DFT results

We ran r²SCAN+U+rVV10 on MnCuRb₂I₆ in #8 and found that its electrons per atom (filled shells, Rb 4p) is 6.0, its band centre from the Fermi level (filled shells, Rb 4p) is -10.59 eV, its electrons per atom (filled shells, Cu 3d) is 9.7, its band centre from the Fermi level (filled shells, Cu 3d) is -1.94 eV, its electrons per atom (filled shells, Mn 3d) is 5.3 and its band centre from the Fermi level (filled shells, Mn 3d) is -4.34 eV.

When GaV₄GeC₂ in #187 is calculated with r2SCAN, the elastic constant (C11) is 332 GPa, the elastic constant (C12) is 98.2 GPa, the elastic constant (C13) is 145 GPa, the elastic constant (C33) is 320 GPa and the elastic constant (C44) is 160 GPa.

We ran r2SCAN on Al₄Ga₂Sr in #65 and found that its colour CIELAB (L*) is 86, its colour CIELAB (a*) is -1, its colour CIELAB (b*) is -3 and its colour CIELAB (C*) is 3.

We ran r2SCAN on PdCuSe₂ in #53 and found that its elastic constant (C44) is 43.4 GPa, its elastic constant (C55) is 1.4 GPa and its elastic constant (C66) is -0.1 GPa.